With LAK ΔSCF on r2SCAN geometries, we obtain for amorphous In-Zn mixed oxide with a molar In-to-Zn ratio of 2:1 (defect-free quenched configuration #3) (remark: such values missed their lab check; a learned potential made the glass) a Δ(ΔBE) vs. crystalline In2O3 (mean O 1s BE minus mean In 3d BE) of -0.13 eV and a Δ(ΔBE) vs. crystalline ZnO (mean O 1s BE minus mean Zn 2p BE) of -0.45 eV.